PBEsol run on CrPd₃ (space group I4/mmm) finished: electronic density of states near the Fermi level (within about 0.2 eV) = 1.320 states/eV per atom, near-EF spin polarization = 54.17 %, largest single-site spin moment (m_max) = 2.668 μ_B, magnetocrystalline anisotropy energy (positive for an easy axis) = -0.001 meV per atom, MAE per unit volume (positive for easy-axis anisotropy) = -0.008 MJ/m³, orbital moment m_orb of the most strongly magnetic element = 0.030 μ_B
HSE06 run on NaCl-type PuSb, +2.25% biaxial strain parallel to (001) finished: electronic density of states near the Fermi level (within about 0.2 eV) = 0.162 states/eV per atom, near-EF spin polarization = 60.33 %, largest single-site spin moment (m_max) = 4.833 μ_B; vs observed: unstrained PuSb (Fm-3m): ordered moment 0.63 μB (for Pu)
r2SCAN run on LaOs2In2B (space group P4/mmm) finished: electronic density of states near the Fermi level (within about 0.2 eV) = 0.317 states/eV per atom
MS-PBEl run on A15 AuV₃ (space group Pm3̄n), -0.75% biaxial strain parallel to (111) finished: electronic density of states near the Fermi level (within about 0.2 eV) = 1.569 states/eV per atom, elastic strain energy = -0.131 meV per atom, average in-plane stress (tensile positive) = -0.873 GPa